Calculated properties

1. rhombohedral KFrBr₂ [R3̄m, no. 166]: r²SCAN+rVV10 hole eff. mass (ab plane) 4.1 mₑ, m*h,∥c 2.8 mₑ
2. rhombohedral Tl₂CaC₂O₆ [R3̄m, no. 166]: r²SCAN+rVV10 hole eff. mass (ab plane) 2.3 mₑ, m*h,∥c 28 mₑ
3. monoclinic NbPb₂K₃S₆ [C2/m, no. 12]: r²SCAN+rVV10 hole effective mass along [010] 0.21 mₑ, hole effective mass along the a axis 0.28 mₑ
4. MnIn2GaO6 [P1]: r²SCAN+U hole effective mass mh* at 27° to the [11̄1] axis 1.8 mₑ, hole effective mass mh* at 10° to the [011] axis 8.2 mₑ, effective mass of holes at 8° to the a-axis 8.6 mₑ
5. tetragonal ZnBaAsF [P4/nmm, no. 129]: r2SCAN hole eff. mass (ab plane) 0.35 mₑ
6. triclinic C₂₄H₂₆N₄ [P1̄, no. 2]: r²SCAN+rVV10 hole effective mass mh* at 22° to the [11̄0] axis 21 mₑ, hole effective mass mh* at 13° to the [111] axis 30 mₑ, hole effective mass mh* at 12° to the [011̄] axis 38 mₑ
7. orthorhombic Ni₃K₂S₄ [Fmmm, no. 69]: r2SCAN hole effective mass along [010] 1.6 mₑ, hole effective mass along the a axis 1.6 mₑ
8. monoclinic Sn₂SrRb₂Te₄ [C2/m, no. 12]: r²SCAN+rVV10 hole effective mass along [010] 0.26 mₑ, effective mass of holes at 9° to the a-axis 0.91 mₑ, m* of holes at 9° from the normal to (001) 4.4 mₑ
9. orthorhombic Co₂O₃ (cobalt sesquioxide) [Pbcn, no. 60]: r²SCAN+U m*h,∥c 2.8 mₑ, hole effective mass along [010] 4.8 mₑ, hole effective mass along the a axis 7.5 mₑ
10. orthorhombic LaPb₂KCl₈ [Pmmm, no. 47]: r²SCAN+rVV10 hole effective mass along [010] 1.4 mₑ, hole effective mass along the a axis 1.5 mₑ, m*h,∥c 1.9 mₑ
11. tetragonal InCs₄Br₅ [I4, no. 79]: r²SCAN+rVV10 hole eff. mass (ab plane) 26 mₑ, m*h,∥c 0.62 mₑ
12. CuPO3F·2H2O [P21/c]: r²SCAN+rVV10 m*h,∥c 4.4 mₑ, hole effective mass along [010] 7.0 mₑ
13. orthorhombic FeCmO₃ [Pnma, no. 62]: r²SCAN+U hole effective mass along [010] 4.2 mₑ, m*h,∥c 5.7 mₑ, hole effective mass along the a axis 7.3 mₑ
14. ZnIBr [Ima2]: r²SCAN+rVV10 hole effective mass along [010] 1.1 mₑ, m*h,∥c 1.6 mₑ, hole effective mass along the a axis 1.7 mₑ
15. KNbMoO6 [P3]: r2SCAN hole eff. mass (ab plane) 7.6 mₑ, m*h,∥c 21 mₑ
16. orthorhombic K₂YF₅ (potassium yttrium pentafluoride) [Pnma, no. 62]: r2SCAN hole effective mass along the a axis 8.0 mₑ, hole effective mass along [010] 49 mₑ
17. monoclinic C₁₅H₁₈O₃ [C2, no. 5]: r²SCAN+rVV10 hole effective mass along [010] 2.0 mₑ, effective mass of holes at 13° to the a-axis 31 mₑ
18. tetragonal Np₃Ba₄S₁₀ [I4/mmm, no. 139]: r²SCAN+rVV10 hole eff. mass (ab plane) 1.5 mₑ, m*h,∥c 4.7 mₑ
19. Si19Te8 [R3c]: r2SCAN hole eff. mass (ab plane) 0.94 mₑ, m*h,∥c 2.3 mₑ
20. triclinic Pb₄Rb₂O₇ [P1̄, no. 2]: r2SCAN effective hole mass at 6 degrees from the direction perpendicular to the a–c plane 0.81 mₑ, m* of holes at 6° from the normal to (001) 4.1 mₑ, hole effective mass along the a axis 6.7 mₑ
21. triclinic Fe₇Sb₁₀O₁₈Br₈ [P1̄, no. 2]: r²SCAN+U+rVV10 m*h,∥c 8.8 mₑ
22. orthorhombic NaCs₃Si₄ [Cmcm, no. 63]: r2SCAN hole effective mass along the a axis 1.4 mₑ, hole effective mass along [010] 5.9 mₑ, m*h,∥c 7.2 mₑ
23. AgSe2O5 [Pbcn]: r2SCAN m*h,∥c 1.5 mₑ, hole effective mass along the a axis 2.5 mₑ, hole effective mass along [010] 24 mₑ
24. Na3TlY2O6 [C2/m]: r2SCAN m* of holes at 6° from the normal to (100) 2.9 mₑ, hole effective mass along [010] 4.3 mₑ, hole effective mass at 6 degrees from the crystallographic c direction 8.3 mₑ